Calculated properties

With DFT (LDA), we obtain for Ga5Al3Se6S2 in P3m1 (+1% biaxial strain in the (0001) plane) a harmonic average of the effective mass of holes over crystal directions of 0.248 m_e.
Calculations on MgPb3Se2Te2 in P3m1, no. 156 with GLLB-SC yield a harmonic average of the effective mass of holes over crystal directions of 1.008 m_e.
Calculations on SrZrO3 in Pnma (-3% uniaxial strain along [010], other dimensions held) with DFT-PBEsol (remark: doubtful) yield a harmonic average of the effective mass of holes over crystal directions of 1.483 m_e.
Calculations on a freestanding sheet of tin monoxide (SnO) (+4.8% uniaxial strain along the shortest lattice vector) with DFT-r2SCAN yield a harmonic average of the effective mass of holes over crystal directions of 2.071 m_e.